DFT results

ordered Sb$_2$Se$_{1.25}$S$_{0.25}$Te$_{1.5}$ (space group #8)
functional: r2SCAN+D3(BJ)
volume: 29.5 Å^3/atom

Cr1 Mo2 N4 Ru1 (space group #164)
functional: optB88-vdW
volume: 9.7 Å^3/atom

Al4 Ni1 Rh2 (space group #166)
functional: HSE06
volume: 14.1 Å^3/atom

O9 Si4 Sn1 (space group #5)
functional: HISS
volume: 11.0 Å^3/atom